When gaseous S(O)H (name: hydridooxosulfur) is calculated with binary-encounter-Bethe (BEB) theory on Hartree-Fock orbitals with an ωB97M-V threshold (remark: not checked against measurements), the total electron-impact ionization cross section at 12 eV is 0.123 Å², the total electron-impact ionization cross section at 15 eV is 0.584 Å², the total electron-impact ionization cross section at 20 eV is 1.50 Å², the total electron-impact ionization cross section at 30 eV is 3.01 Å², the total electron-impact ionization cross section at 50 eV is 4.37 Å² and the total electron-impact ionization cross section at 70 eV is 4.74 Å². When gaseous CF3CF=CH2 (name: 2,3,3,3-tetrafluoropropene) is calculated with binary-encounter-Bethe (BEB) theory on Hartree-Fock orbitals with an ωB97M-V threshold (remark: not checked against measurements), the total electron-impact ionization cross section at 12 eV is 0.0832 Å², the total electron-impact ionization cross section at 15 eV is 0.367 Å², the total electron-impact ionization cross section at 20 eV is 1.10 Å², the total electron-impact ionization cross section at 30 eV is 3.62 Å², the total electron-impact ionization cross section at 50 eV is 6.69 Å² and the total electron-impact ionization cross section at 70 eV is 8.01 Å². We ran binary-encounter-Bethe (BEB) theory on Hartree-Fock orbitals with an ωB97M-V threshold on gaseous ZrCl3(OEt) (name: trichloro(ethoxo)zirconium) (remark: not checked against measurements; Hartree-Fock's electronic state may differ from DFT's) and found that its total electron-impact ionization cross section at 12 eV is 0.265 Å², its total electron-impact ionization cross section at 15 eV is 2.02 Å², its total electron-impact ionization cross section at 20 eV is 6.55 Å², its total electron-impact ionization cross section at 30 eV is 12.8 Å², its total electron-impact ionization cross section at 50 eV is 18.0 Å² and its total electron-impact ionization cross section at 70 eV is 19.3 Å². We ran binary-encounter-Bethe (BEB) theory on Hartree-Fock orbitals with an ωB97M-V threshold on gaseous Al(OH)3 (name: trihydroxoaluminium) (remark: not checked against measurements) and found that its total electron-impact ionization cross section at 12 eV is 0.0156 Å², its total electron-impact ionization cross section at 15 eV is 0.506 Å², its total electron-impact ionization cross section at 20 eV is 1.96 Å², its total electron-impact ionization cross section at 30 eV is 4.44 Å², its total electron-impact ionization cross section at 50 eV is 6.77 Å² and its total electron-impact ionization cross section at 70 eV is 7.56 Å². When gaseous MoCl5(SH) (name: pentachloro(sulfanyl)molybdenum) is calculated with binary-encounter-Bethe (BEB) theory on Hartree-Fock orbitals with an ωB97M-V threshold (remark: not checked against measurements; Hartree-Fock's electronic state may differ from DFT's), the total electron-impact ionization cross section at 12 eV is 0.275 Å², the total electron-impact ionization cross section at 15 eV is 2.49 Å², the total electron-impact ionization cross section at 20 eV is 7.90 Å², the total electron-impact ionization cross section at 30 eV is 15.2 Å², the total electron-impact ionization cross section at 50 eV is 21.2 Å² and the total electron-impact ionization cross section at 70 eV is 22.3 Å². We ran binary-encounter-Bethe (BEB) theory on Hartree-Fock orbitals with an ωB97M-V threshold on gaseous Ti(OH)4 (name: tetrahydroxotitanium) (remark: not checked against measurements; Hartree-Fock's electronic state may differ from DFT's) and found that its total electron-impact ionization cross section at 12 eV is 0.106 Å², its total electron-impact ionization cross section at 15 eV is 0.785 Å², its total electron-impact ionization cross section at 20 eV is 2.70 Å², its total electron-impact ionization cross section at 30 eV is 5.93 Å², its total electron-impact ionization cross section at 50 eV is 9.00 Å² and its total electron-impact ionization cross section at 70 eV is 10.1 Å². We ran binary-encounter-Bethe (BEB) theory on Hartree-Fock orbitals with an ωB97M-V threshold on gaseous AuCl(PF3) (name: chloro(trifluorophosphine)gold) (remark: not checked against measurements; Hartree-Fock's electronic state may differ from DFT's) and found that its total electron-impact ionization cross section at 12 eV is 0.479 Å², its total electron-impact ionization cross section at 15 eV is 1.67 Å², its total electron-impact ionization cross section at 20 eV is 3.98 Å², its total electron-impact ionization cross section at 30 eV is 7.87 Å², its total electron-impact ionization cross section at 50 eV is 11.7 Å² and its total electron-impact ionization cross section at 70 eV is 12.9 Å². When gaseous CuO2 (name: copper dioxide) is calculated with binary-encounter-Bethe (BEB) theory on Hartree-Fock orbitals with an ωB97M-V threshold (remark: not checked against measurements; its ionization threshold is unsure; Hartree-Fock's electronic state may differ from DFT's; a ground state's spin is unsure), the total electron-impact ionization cross section at 12 eV is 0.0839 Å², the total electron-impact ionization cross section at 15 eV is 0.382 Å², the total electron-impact ionization cross section at 20 eV is 1.28 Å², the total electron-impact ionization cross section at 30 eV is 2.82 Å², the total electron-impact ionization cross section at 50 eV is 4.47 Å² and the total electron-impact ionization cross section at 70 eV is 5.14 Å².